Simulation summary

Ca₂AuGa₇ in P4mm, (1 1 2) face | DFT-r2SCAN (remark: on the Ga side of (112), next to Ca and Ga) | dissociative chemisorption energy of H₂ with fragments on neighbouring sites at the r²SCAN level -0.07 eV
Zr₃AlO in Cmcm, (1 3 0) face | DFT-r2SCAN (remark: on (130), next to Al and Zr) | dissociative chemisorption energy of H₂ with fragments on neighbouring sites at the r²SCAN level -1.99 eV
Y3GaO in Cmcm, (010) surface | DFT-r2SCAN (remark: on (010), next to Y) | dissociative chemisorption energy of H₂ with fragments on neighbouring sites at the r²SCAN level -2.17 eV
Sc₄InN₃ in P6₃/mmc, (0001) face | DFT-r2SCAN (remark: on the Sc side of (0001), next to Sc) | dissociative chemisorption energy of H₂ with fragments on neighbouring sites at the r²SCAN level -3.20 eV
Hf₂NiP in P2₁/m, (1 0 1̄) face | DFT-r2SCAN (remark: on (10−1), next to Hf and Ni) | dissociative chemisorption energy of H₂ with fragments on neighbouring sites at the r²SCAN level -1.73 eV
U₂NiC₃ in Pnma, (0 0 1) face | DFT-r2SCAN (remark: on (001), next to Ni and U) | dissociative chemisorption energy of H₂ with fragments on neighbouring sites at the r²SCAN level -1.68 eV
η-W₃Fe₃C, (1 1 1) face | DFT-r2SCAN (remark: on the W side of (111), next to Fe and W) | dissociative chemisorption energy of H₂ with fragments on neighbouring sites at the r²SCAN level -1.14 eV
Fe₅Ga₃ in Cmmm, (2 2 1) face | DFT-r2SCAN (remark: on (221), next to Fe) | dissociative chemisorption energy of H₂ with fragments on neighbouring sites at the r²SCAN level -1.58 eV
Th₃CoCd₃ in Fd3̄m, (1 1 1) face | DFT-r2SCAN (remark: on the ThCd side of (111), next to Th) | dissociative chemisorption energy of H₂ with fragments on neighbouring sites at the r²SCAN level -1.40 eV
breithauptite (nickel antimonide), (101̄0) face | DFT-r2SCAN (remark: on (10−10), next to Ni and Sb) | dissociative chemisorption energy of H₂ with fragments on neighbouring sites at the r²SCAN level 0.22 eV
Ta₂V₃Ge in P6₃/mmc, (101̄0) face | DFT-r2SCAN (remark: on (10−10), next to Ta and V) | dissociative chemisorption energy of H₂ with fragments on neighbouring sites at the r²SCAN level -1.45 eV
L12 MnPt₃, (1 1 1) face | DFT-r2SCAN (remark: on (111), next to Pt) | dissociative chemisorption energy of H₂ with fragments on neighbouring sites at the r²SCAN level -1.07 eV
PtGeTe in P2₁3, (1 0 0) face | DFT-r2SCAN (remark: on (100), next to Ge and Pt) | dissociative chemisorption energy of H₂ with fragments on neighbouring sites at the r²SCAN level 0.13 eV
Nd2AlGe2As4 in C2/m, (001) surface | DFT-r2SCAN (remark: on (001), next to As) | dissociative chemisorption energy of H₂ with fragments on neighbouring sites at the r²SCAN level 0.44 eV
Ca₃Ni₇B₂ in R3̄m, (0001) face | DFT-r2SCAN (remark: on (0001), next to Ca and Ni) | dissociative chemisorption energy of H₂ with fragments on neighbouring sites at the r²SCAN level -1.72 eV
Yb₄Ni₂C₅ in Pmm2, (1 0 1) face | DFT-r2SCAN (remark: on the YbNi2 side of (101), next to Ni and Yb) | dissociative chemisorption energy of H₂ with fragments on neighbouring sites at the r²SCAN level -2.26 eV